First-principles data

low-density amorphous InGaZnO$_4$ (5.53 g/cm³), In atom (bonded to 5 O; 2.59 Å from the defect) at interstitial H (charge -1; as a hydroxyl; nearest metals In at 2.6 Å, Ga at 2.6 Å, Ga at 3.1 Å, In at 3.3 Å and Ga at 3.4 Å); r²SCAN (remark: such values missed their lab check, which had only other elements; a learned potential made the glass; metals trap two of the electrons, and in HSE06 such forms are almost never as stable as charge +1); ¹¹⁵In quadrupolar coupling constant C_Q: -274 MHz; η (EFG): 0.54
amorphous In-Ga-Zn-O (In:Ga:Zn = 10:1:1), In atom (bonded to 5 O; 3.93 Å from the defect) at interstitial H (charge -1; as a hydroxyl; nearest metals Zn at 2.5 Å, In at 2.6 Å, In at 2.6 Å, In at 3.0 Å and In at 3.3 Å); HSE06 on r²SCAN geometries (remark: such values missed their lab check, which had only other elements; a learned potential made the glass; it may ionize in a larger cell; metals trap two of the electrons, and in HSE06 such forms are almost never as stable as charge +1); ¹¹⁵In quadrupolar coupling constant C_Q: 152 MHz
amorphous In-Ga-Zn-O (In:Ga:Zn = 3:1:2), In atom (bonded to 5 O at 2.11 to 2.29 Å), defect-free, quenched sample 3; r²SCAN (remark: such values missed their lab check, which had only other elements; a learned potential made the glass); ¹¹⁵In quadrupolar coupling constant C_Q: 148 MHz; η (EFG): 0.22
amorphous In-Ga mixed oxide with a molar In-to-Ga ratio of 3:1, In atom (bonded to 5 O; 3.21 Å from the defect) at an O vacancy (charge +2; the missing O was bonded to 4 In; nearest metals In at 2.4 Å, In at 2.5 Å, In at 2.6 Å, In at 3.1 Å and In at 3.2 Å); HSE06 on r²SCAN geometries (remark: such values missed their lab check, which had only other elements; a learned potential made the glass; includes a lasting rearrangement of the glass); ¹¹⁵In quadrupolar coupling constant C_Q: 184 MHz